First-principles data

With DFT (PBE), we obtain for Sr3Hf2SnO9 (P4/mmm) a calculated minimum vertical band gap of 3.123 eV.

Calculations on SnTaS4 (P2/m, no. 10) (constrained to the TaPtS4 lattice) with r²SCAN+D3(BJ) yield a D(E) averaged from about 0.2 eV below to about 0.2 eV above EF of 0.368 states/eV per atom.